DFT results

compound & system & functional & remark & result \\
\hline
MeNH2 adsorbed on amorphous SiO2 with 4.1 OH per nm² & adsorbed without dissociation, 0.69/nm² & RPA@PBEsol//r2SCAN+rVV10 & the same calculation in CCSD(T)-corrected RPA+rSE missed its lab check; one small patch, and a learned potential made the glass; the surface is metastable, as it has a lower form & adsorption energy, negative when adsorption is favourable -0.81 eV \\
NF3 adsorbed on hydroxylated rutile SnO2(110), with 4.7 terminal OH and 4.7 bridging OH per nm² & coverage 0.78 per nm², intact & HSE06-D3//r2SCAN+rVV10 & not checked against measurements; depends on the slab's thickness & adsorption energy, negative when adsorption is favourable -0.17 eV \\
(3-aminopropyl)triethoxysilane adsorbed on Si(100)-(2×1), with one OH and one H on each dimer, and every OH on the same side of the row & adsorbed without dissociation, 0.42/nm² & rev-vdW-DF2//r2SCAN+rVV10 & not checked against measurements & adsorption energy, negative when adsorption is favourable -1.34 eV \\
MoI4 surface species on tetragonal MoSi2(110) with Mo and Si in the outermost layer & - & optB88-vdW//rev-vdW-DF2 & the same calculation in rev-vdW-DF2 missed its lab check & surface binding energy of the adsorbate, Eb (negative if bound) -5.90 eV; formation energy E_f with respect to solid molybdenum and gaseous HI and H2 -7.17 eV \\
SiH4 adsorbed on a clean amorphous Al2O3 surface & adsorbed without dissociation, 0.90/nm² & RPBE-D3//r2SCAN+rVV10 & not checked against measurements; one small patch, and a learned potential made the glass; at best metastable, as a reacted form is lower in r2SCAN+rVV10 & adsorption energy, negative when adsorption is favourable -0.33 eV \\
CH3CHCHN(CH3)CH3 adsorbed on Ni/Si-terminated NiSi(111) & - & rev-vdW-DF2 & this method missed its lab check & surface binding energy of the adsorbate, Eb (negative if bound) -2.04 eV; formation energy relative to CH4(g), NH3(g) and H2(g) 2.95 eV \\
ZnEt2 adsorbed on Ge(100)-(2×1), with one H on each dimer atom & adsorbed without dissociation, 0.78/nm² & r2SCAN+rVV10 & not checked against measurements; at best metastable, as a reacted form is lower in r2SCAN+rVV10 & adsorption energy, negative when adsorption is favourable -0.58 eV \\
Hf(NEtMe)4 adsorbed on Si0.5Ge0.5(100)-(2×1), with one Cl on each dimer atom & adsorbed without dissociation, 0.41/nm² & RPBE-D3//r2SCAN+rVV10 & not checked against measurements; the gap nearly closes, so it's sensitive to the cell and method; one random arrangement of the alloy & adsorption energy, negative when adsorption is favourable -0.60 eV \\
Me3Ga adsorbed on adsorbate-free Al(111) & adsorbed without dissociation, 0.91/nm² & rev-vdW-DF2 & the same calculation in r2SCAN+rVV10 missed its lab check; at best metastable, as a reacted form is lower in r2SCAN+rVV10 & adsorption energy, negative when adsorption is favourable -0.57 eV \\
HBr adsorbed on OH-terminated amorphous InGaZnO4 (6.9 OH nm⁻²) & adsorbed without dissociation, 0.86/nm² & r2SCAN+rVV10 & not checked against measurements; one small patch, and a learned potential made the glass; the surface is metastable, as it has a lower form; at best metastable, as a reacted form is lower in r2SCAN+rVV10 & adsorption energy, negative when adsorption is favourable -0.47 eV \\
hexafluoroacetylacetone (enol) adsorbed on TiN(111), with a full layer of O in the places of the next N & coverage 1.08 per nm², intact & rev-vdW-DF2 & not checked against measurements; an idealized termination; a bond of the surface opens & adsorption energy, negative when adsorption is favourable -0.62 eV \\
CH3NCH2 adsorbed on Ru/Si-terminated CsCl-type RuSi(110) & - & rev-vdW-DF2 & this method missed its lab check & surface binding energy of the adsorbate, Eb (negative if bound) -1.27 eV; formation energy relative to CH4(g), NH3(g) and H2(g) 1.84 eV \\